We ran r2SCAN+U on NaUF5·H2O (P2_1/c) and found that its n(U 6d) per atom summed over filled states is 1.1, its occupied U 6d band center relative to the valence band maximum is -5.49 eV, its n(U 5f) per atom summed over filled states is 2.5, its occupied U 5f band center relative to the valence band maximum is -0.93 eV, its n(O 2p) per atom summed over filled states is 5.0 and its occupied O 2p band center relative to the valence band maximum is -4.49 eV. When KYCl4 (P2/c) is calculated with r2SCAN+rVV10, the n(K 3p) per atom summed over filled states is 6.0, the occupied K 3p band center relative to the valence band maximum is -10.99 eV, the n(Y 4d) per atom summed over filled states is 1.6, the n(Cl 3p) per atom summed over filled states is 5.5 and the occupied Cl 3p band center relative to the valence band maximum is -1.33 eV. When Pd6AuBi (P4/mmm) is calculated with r2SCAN, the n(Pd 4d) per atom summed over filled states is 9.4, the DOS-weighted average of E − EF over occupied Pd 4d states is -2.35 eV, the n(Au 5d) per atom summed over filled states is 9.7, the DOS-weighted average of E − EF over occupied Au 5d states is -4.01 eV, the n(Bi 6s) per atom summed over filled states is 1.7 and the DOS-weighted average of E − EF over occupied Bi 6s states is -11.19 eV. When In2SiF6 (P6_3mc) is calculated with r2SCAN, the n(F 2p) per atom summed over filled states is 5.6 and the occupied F 2p band center relative to the valence band maximum is -4.40 eV. When SrLa2Te4 (Cmcm) is calculated with r2SCAN+rVV10, the n(La 5d) per atom summed over filled states is 1.8, the n(La 4f) per atom summed over filled states is 0.2, the occupied La 4f band center relative to the valence band maximum is -0.99 eV, the n(Te 5s) per atom summed over filled states is 1.7, the occupied Te 5s band center relative to the valence band maximum is -9.93 eV and the n(Te 5p) per atom summed over filled states is 4.8. We ran r2SCAN on NiPdAuIn (Pmmm) and found that its n(In 5s) per atom summed over filled states is 1.3, its DOS-weighted average of E − EF over occupied In 5s states is -6.19 eV, its n(In 5p) per atom summed over filled states is 2.2 and its DOS-weighted average of E − EF over occupied In 5p states is -4.18 eV. When KMgCo2Cl8 (P-1) is calculated with r2SCAN+U+rVV10, the n(K 3p) per atom summed over filled states is 6.0, the occupied K 3p band center relative to the valence band maximum is -12.09 eV, the n(Co 3d) per atom summed over filled states is 7.1, the occupied Co 3d band center relative to the valence band maximum is -3.49 eV, the n(Cl 3p) per atom summed over filled states is 5.6 and the occupied Cl 3p band center relative to the valence band maximum is -1.94 eV. When LaAg(SeO4)2 (P-1) is calculated with r2SCAN, the n(Se 4p) per atom summed over filled states is 1.4, the occupied Se 4p band center relative to the valence band maximum is -6.33 eV, the n(O 2p) per atom summed over filled states is 4.8 and the occupied O 2p band center relative to the valence band maximum is -3.25 eV. When Li3Mg2WO6 (C2/m) is calculated with r2SCAN+U, the n(W 5d) per atom summed over filled states is 3.3, the occupied W 5d band center relative to the valence band maximum is -5.34 eV, the n(O 2p) per atom summed over filled states is 5.2 and the occupied O 2p band center relative to the valence band maximum is -4.12 eV. We ran r2SCAN on Bi6IrO12 (R-3) and found that its n(O 2p) per atom summed over filled states is 5.0 and its occupied O 2p band center relative to the valence band maximum is -3.07 eV. We ran r2SCAN on Li4PtSiO6 (C2) and found that its n(Pt 5d) per atom summed over filled states is 7.7, its occupied Pt 5d band center relative to the valence band maximum is -3.58 eV, its n(Si 3p) per atom summed over filled states is 0.8, its occupied Si 3p band center relative to the valence band maximum is -5.49 eV, its n(O 2p) per atom summed over filled states is 5.1 and its occupied O 2p band center relative to the valence band maximum is -3.45 eV. We ran r2SCAN on La2CoGa (P2_1/m) and found that its n(Ga 4s) per atom summed over filled states is 1.3, its DOS-weighted average of E − EF over occupied Ga 4s states is -6.20 eV, its n(Ga 4p) per atom summed over filled states is 2.2 and its DOS-weighted average of E − EF over occupied Ga 4p states is -1.80 eV. We ran r2SCAN+rVV10 on C10H10BCl2F4Mo (Pmmn) and found that its n(Mo 4d) per atom summed over filled states is 4.2, its occupied Mo 4d band center relative to the valence band maximum is -2.66 eV, its n(B 2p) per atom summed over filled states is 0.8, its occupied B 2p band center relative to the valence band maximum is -6.40 eV, its n(C 2p) per atom summed over filled states is 2.8 and its occupied C 2p band center relative to the valence band maximum is -5.22 eV. We ran r2SCAN on CaLaNi17 (R3m) and found that its n(La 5d) per atom summed over filled states is 2.6, its DOS-weighted average of E − EF over occupied La 5d states is -2.96 eV, its n(La 4f) per atom summed over filled states is 0.3, its DOS-weighted average of E − EF over occupied La 4f states is -1.91 eV, its n(Ni 3d) per atom summed over filled states is 8.8 and its DOS-weighted average of E − EF over occupied Ni 3d states is -2.13 eV. We ran r2SCAN on TiMo (Cmmm) and found that its n(Ti 3d) per atom summed over filled states is 2.8, its DOS-weighted average of E − EF over occupied Ti 3d states is -1.38 eV, its n(Mo 4d) per atom summed over filled states is 5.4 and its DOS-weighted average of E − EF over occupied Mo 4d states is -1.99 eV. When PbGeO3 (R-3) is calculated with r2SCAN, the n(Ge 4p) per atom summed over filled states is 1.0, the occupied Ge 4p band center relative to the valence band maximum is -4.51 eV, the n(O 2p) per atom summed over filled states is 5.0 and the occupied O 2p band center relative to the valence band maximum is -2.89 eV. We ran r2SCAN on Au6Sn2Sb (C2/m) and found that its n(Au 5d) per atom summed over filled states is 9.7, its DOS-weighted average of E − EF over occupied Au 5d states is -4.65 eV, its n(Sn 5s) per atom summed over filled states is 1.7, its DOS-weighted average of E − EF over occupied Sn 5s states is -7.02 eV, its n(Sn 5p) per atom summed over filled states is 2.6 and its DOS-weighted average of E − EF over occupied Sn 5p states is -3.99 eV. When Fe3AuN (Pm-3m) is calculated with r2SCAN, the n(Fe 3d) per atom summed over filled states is 6.6, the DOS-weighted average of E − EF over occupied Fe 3d states is -2.98 eV, the n(Au 5d) per atom summed over filled states is 9.7, the DOS-weighted average of E − EF over occupied Au 5d states is -5.29 eV, the n(N 2p) per atom summed over filled states is 4.4 and the DOS-weighted average of E − EF over occupied N 2p states is -6.54 eV. When CaEu3V4O12 (Pm) is calculated with r2SCAN+U, the n(Eu 5d) per atom summed over filled states is 1.0, the DOS-weighted average of E − EF over occupied Eu 5d states is -4.96 eV, the n(Eu 4f) per atom summed over filled states is 6.6, the DOS-weighted average of E − EF over occupied Eu 4f states is -0.75 eV, the n(V 3d) per atom summed over filled states is 3.0 and the DOS-weighted average of E − EF over occupied V 3d states is -3.86 eV. We ran r2SCAN on LaMgAg4 (F-43m) and found that its n(La 5d) per atom summed over filled states is 2.6, its DOS-weighted average of E − EF over occupied La 5d states is -2.18 eV, its n(La 4f) per atom summed over filled states is 0.2, its DOS-weighted average of E − EF over occupied La 4f states is -1.84 eV, its n(Ag 4d) per atom summed over filled states is 9.8 and its DOS-weighted average of E − EF over occupied Ag 4d states is -4.97 eV. We ran r2SCAN on K2SnTeO6 (R3) and found that its n(K 3p) per atom summed over filled states is 6.0, its occupied K 3p band center relative to the valence band maximum is -11.08 eV, its n(Sn 5s) per atom summed over filled states is 0.7, its occupied Sn 5s band center relative to the valence band maximum is -5.73 eV, its n(Sn 5p) per atom summed over filled states is 0.9 and its occupied Sn 5p band center relative to the valence band maximum is -3.20 eV. We ran r2SCAN on CaLa2PdIn3Ge2 (Amm2) and found that its n(La 5d) per atom summed over filled states is 2.2, its DOS-weighted average of E − EF over occupied La 5d states is -2.43 eV, its n(La 4f) per atom summed over filled states is 0.2, its DOS-weighted average of E − EF over occupied La 4f states is -1.74 eV, its n(Pd 4d) per atom summed over filled states is 9.3 and its DOS-weighted average of E − EF over occupied Pd 4d states is -3.34 eV. We ran r2SCAN on FeCo7 (Cmmm) and found that its n(Fe 3d) per atom summed over filled states is 6.7, its DOS-weighted average of E − EF over occupied Fe 3d states is -3.11 eV, its n(Co 3d) per atom summed over filled states is 7.8 and its DOS-weighted average of E − EF over occupied Co 3d states is -2.86 eV. We ran r2SCAN+U on La2CrSbO7 (Imma) and found that its n(La 5d) per atom summed over filled states is 1.1, its occupied La 5d band center relative to the valence band maximum is -4.04 eV, its n(La 4f) per atom summed over filled states is 0.2, its occupied La 4f band center relative to the valence band maximum is -3.11 eV, its n(Cr 3d) per atom summed over filled states is 4.0 and its occupied Cr 3d band center relative to the valence band maximum is -2.42 eV.